First-principles data

| compound | symmetry | system | method | remark | binding energy of the solute–vacancy pair (positive values mean binding) [eV] |
|---|---|---|---|---|---|
| ZrC | Fm-3m | Mg migration by the vacancy mechanism, on Zr's site, paired with a vacancy of Zr | PBEsol on r2SCAN geometries | not checked against measurements | 2.66 |
| cubic rhodium aluminide | Pm-3m, No. 221 | Ru diffusion by exchange with a vacancy, starting from Ru_Al + V_Al, lowest-energy pair with Ru moved to the Rh site | RPBE on r2SCAN geometries | not checked against measurements; the host rearranges differently round the pair and the lone vacancy | 0.38 |
| tetragonal Ru2Al3 | I4/mmm, No. 139 | Cr diffusion by exchange with a vacancy, substitutional on the Ru site, paired with V_Ru | RPBE on r2SCAN geometries | not checked against measurements | 0.02 |
| cubic RuTi | Pm-3m, No. 221 | K diffusion by exchange with a vacancy, substitutional on the Ru site, paired with V_Ru | RPBE on r2SCAN geometries | not checked against measurements | 0.51 |
| Ti3SiC2 | P63/mmc | Ga migration by the vacancy mechanism, on Si's site, paired with a vacancy of Si | PBEsol on r2SCAN geometries | not checked against measurements | -0.01 |
| hexagonal zirconium boride | P6/mmm, No. 191 | Ta diffusion by exchange with a vacancy, substitutional on the Zr site, paired with V_Zr | optB86b-vdW on r2SCAN geometries | not checked against measurements; may not be converged with the cell's size | 0.36 |
| orthorhombic iridium monosilicide | Pnma, No. 62 | La diffusion by exchange with a vacancy, substitutional on the Si site, paired with a Si vacancy, b < a < c setting | r2SCAN meta-GGA | not checked against measurements; may not be converged with the cell's size; the host rearranges differently round the pair and the lone vacancy; in the lowest pair an atom of Ir has filled the Si vacancy and left its own site empty | 2.70 |
| hexagonal tungsten monocarbide | P-6m2, No. 187 | Fe diffusion by exchange with a vacancy, substitutional on the W site, paired with V_W | r2SCAN meta-GGA | not checked against measurements | 0.22 |
| cubic trimolybdenum silicide | Pm-3n, No. 223 | La diffusion by exchange with a vacancy, substitutional on the Mo site, paired with V_Mo | r2SCAN meta-GGA | not checked against measurements | 3.15 |
| hexagonal niobium disilicide | P6222, No. 180 | Cd diffusion by exchange with a vacancy, substitutional on the Si site, paired with V_Si | optB86b-vdW on r2SCAN geometries | not checked against measurements | 0.20 |
| orthorhombic titanium disilicide | Cmcm, No. 63 | Re diffusion by exchange with a vacancy, on the Ti site, paired with a V_Ti, axes a < c < b | optB86b-vdW on r2SCAN geometries | not checked against measurements | 0.32 |
| RhSi | Pnma | Sc migration by the vacancy mechanism, on Rh's site, paired with a vacancy of Rh, axes b < a < c | PBEsol on r2SCAN geometries | not checked against measurements | 0.43 |
| orthorhombic dinickel silicide | Pnma, No. 62 | Ru diffusion by exchange with a vacancy, substitutional on the Ni site, paired with a Ni vacancy, b < a < c setting | RPBE on r2SCAN geometries | not checked against measurements | 0.10 |
| trigonal ditantalum carbide | P-3m1, No. 164 | Y diffusion by exchange with a vacancy, substitutional on the Ta site, paired with V_Ta | RPBE on r2SCAN geometries | not checked against measurements | 1.09 |
| trigonal Ni2Al3 | P-3m1, No. 164 | Co diffusion by exchange with a vacancy, substitutional on the Ni site, paired with V_Ni | optB86b-vdW on r2SCAN geometries | not checked against measurements | 0.03 |
| hexagonal molybdenum monocarbide | P-6m2, No. 187 | Os diffusion by exchange with a vacancy, substitutional on the C site, paired with V_C | optB86b-vdW on r2SCAN geometries | not checked against measurements; the host rearranges differently round the pair and the lone vacancy | 1.38 |
| cubic ruthenium monosilicide | Pm-3m, No. 221 | Ga diffusion by exchange with a vacancy, substitutional on the Si site, paired with V_Si | RPBE on r2SCAN geometries | not checked against measurements; may not be converged with the cell's size | -0.11 |
| tetragonal niobium trialuminide | I4/mmm, No. 139 | Co diffusion by exchange with a vacancy, substitutional on the Al site, paired with V_Al | PBEsol on r2SCAN geometries | not checked against measurements | -0.11 |
| tetragonal moly disilicide | I4/mmm, No. 139 | Ir diffusion by exchange with a vacancy, starting from Ir_Si + V_Si, lowest-energy pair with Ir moved to the Mo site | r2SCAN meta-GGA | not checked against measurements; may not be converged with the cell's size; the host rearranges differently round the pair and the lone vacancy | 1.46 |
| OsAl | Pm-3m | Cu migration by the vacancy mechanism, on Al's site, paired with a vacancy of Al | RPBE on r2SCAN geometries | not checked against measurements; in the lowest pair an atom of Os has filled the Al vacancy and left its own site empty | 0.22 |
| HfB2 | P6/mmm | Sn migration by the vacancy mechanism, on Hf's site, paired with a vacancy of Hf | r2SCAN meta-GGA | not checked against measurements; may not be converged with the cell's size | 0.58 |
| cubic nickel disilicide | Fm-3m, No. 225 | Pd diffusion by exchange with a vacancy, substitutional on the Si site, paired with V_Si | PBEsol on r2SCAN geometries | not checked against measurements; a lower, disordered structure isn't counted; may not be converged with the cell's size | -0.31 |
| hexagonal vanadium mononitride | P-6m2, No. 187 | Ti diffusion by exchange with a vacancy, on the V sublattice, in a pair with one V vacancy | RPBE on r2SCAN geometries | not checked against measurements | 0.33 |
| cubic ruthenium monoaluminide | Pm-3m, No. 221 | Zr diffusion by exchange with a vacancy, substitutional on the Al site, paired with V_Al | PBEsol on r2SCAN geometries | not checked against measurements; a structure wasn't relaxed in its final electronic state; the vacancy wasn't relaxed in its final electronic state; in the lowest pair an atom of Ru has filled the Al vacancy and left its own site empty | 0.14 |
| trigonal niobium subnitride | P-31m, No. 162 | Cr diffusion by exchange with a vacancy, substitutional on the Nb site, paired with V_Nb | r2SCAN meta-GGA | not checked against measurements | 0.25 |
| TiC | Fm-3m | Na migration by the vacancy mechanism, on Ti's site, paired with a vacancy of Ti | optB86b-vdW on r2SCAN geometries | not checked against measurements | 2.24 |
| tetragonal Nb4N3 | I4/mmm, No. 139 | Mo diffusion by exchange with a vacancy, substitutional on the Nb site, paired with V_Nb | RPBE on r2SCAN geometries | not checked against measurements | 0.00 |
| cubic IrAl | Pm-3m, No. 221 | Co diffusion by exchange with a vacancy, substitutional on the Al site, paired with V_Al | r2SCAN meta-GGA | not checked against measurements; the ideal crystal is unstable in this method | -0.18 |
| cubic hafnium monocarbide | Fm-3m, No. 225 | Ir diffusion by exchange with a vacancy, substitutional on the C site, paired with V_C | PBEsol on r2SCAN geometries | not checked against measurements | 0.40 |
| orthorhombic zirconium disilicide | Cmcm, No. 63 | Ca diffusion by exchange with a vacancy, Si-site substitution with a V_Si partner, c < a < b setting | r2SCAN meta-GGA | not checked against measurements | 0.96 |
| hexagonal molybdenum monophosphide | P-6m2, No. 187 | Zn diffusion by exchange with a vacancy, substitutional on the P site, paired with V_P | RPBE on r2SCAN geometries | not checked against measurements | 0.00 |
| tetragonal copper dialuminide | I4/mcm, No. 140 | Pt diffusion by exchange with a vacancy, starting from Pt_Al + V_Al, lowest-energy pair with Pt moved to the Cu site | optB86b-vdW on r2SCAN geometries | not checked against measurements; the host rearranges differently round the pair and the lone vacancy | 0.34 |